Calculated properties

The (110) surface of Ni3Ga2Al2 in I4/mmm (no spin) was studied in r2SCAN meta-GGA, where its work function equals 4.65 eV.